First-principles data

Q: What does ωB97M(2)//PBE0-D3(BJ) give for the gas-phase reaction [ZnCl(OEt)]2 → 2 ZnCl(OEt) (remark: not checked against measurements)?
A: The ΔH_diss at 298 K is 191.7 kJ mol⁻¹.